Calculated properties

Calculations on the (110) surface of intermetallic PtSn4 (space group Ccce, No. 68) (5.6 Å thick film) with r2SCAN yield an average DOS within approximately ±0.2 eV of the Fermi level of 0.370 states/eV per atom.
Calculations on the (0001) surface of intermetallic Mn3Sn (space group P63/mmc, No. 194) (8.5 Å thick film) with r2SCAN yield an average DOS within approximately ±0.2 eV of the Fermi level of 0.894 states/eV per atom, a spin polarisation near the Fermi level of -43.35 % and a maximum spin magnetic moment on a single atom of 3.599 Bohr magnetons.
Calculations on the (11-20) surface of intermetallic PdNiIn3 (space group P3m1, No. 156) (8.9 Å thick film) with r2SCAN yield an average DOS within approximately ±0.2 eV of the Fermi level of 0.420 states/eV per atom.
Calculations on the (101) surface of TiSb2 (space group I4/mcm) (8.7 Å film) with PBEsol yield an average DOS within approximately ±0.2 eV of the Fermi level of 0.676 states/eV per atom.
With optB86b-vdW, we obtain for NbWS2Se2 (space group Cm, No. 8) an average DOS within approximately ±0.2 eV of the Fermi level of 0.491 states/eV per atom.
With PBE, we obtain for the (010) surface of intermetallic AuCuSn2 (space group Imm2, No. 44) (5.2 Å thick film) an average DOS within approximately ±0.2 eV of the Fermi level of 0.649 states/eV per atom.
With vdW-DF-C09, we obtain for the (11-20) surface of intermetallic LaY (space group P-6m2, No. 187) (5.3 Å thick film) an average DOS within approximately ±0.2 eV of the Fermi level of 1.879 states/eV per atom.
Calculations on the (0001) surface of hcp Sc (space group P63/mmc) (12.7 Å film) with PBE yield an average DOS within approximately ±0.2 eV of the Fermi level of 2.535 states/eV per atom.
With PBEsol, we obtain for AuInTe2 (gold indium telluride) (space group R3m, No. 160) an average DOS within approximately ±0.2 eV of the Fermi level of 0.222 states/eV per atom and a mean carrier speed at the Fermi energy of 4.425 10⁵ m/s.
Calculations on the (010) surface of SrCaNi4As4 (strontium calcium nickel arsenide) (space group C2/m, No. 12) (4.1 Å thick film) with PBEsol yield an average DOS within approximately ±0.2 eV of the Fermi level of 0.542 states/eV per atom.
With LDA, we obtain for the (010) surface of intermetallic MnFe3 (space group C2/m, No. 12) (6.0 Å thick film) (remark: doubtful) an average DOS within approximately ±0.2 eV of the Fermi level of 1.756 states/eV per atom.
With PBEsol, we obtain for the (111) surface of Al (space group Fm-3m) (20.9 Å film) an average DOS within approximately ±0.2 eV of the Fermi level of 0.370 states/eV per atom.
With PBE, we obtain for the (111) surface of Ta (space group Im-3m) (4.7 Å film) an average DOS within approximately ±0.2 eV of the Fermi level of 0.978 states/eV per atom.
With PBE+D3(BJ), we obtain for a nanosheet of ZrTiTe4 (zirconium titanium telluride) (space group P2/m, No. 10) (layer number N = 1) (remark: doubtful: the k-mesh, or the interpolation on it, may be too coarse) an average DOS within approximately ±0.2 eV of the Fermi level of 0.339 states/eV per atom.
Calculations on Sn4As3 (tin arsenide) (space group R-3m, No. 166) with PBE (remark: doubtful) yield an average DOS within approximately ±0.2 eV of the Fermi level of 0.344 states/eV per atom.
With PBEsol, we obtain for the (11-20) surface of LuScPCl (space group R3m, No. 160) (5.7 Å thick film) an average DOS within approximately ±0.2 eV of the Fermi level of 0.654 states/eV per atom.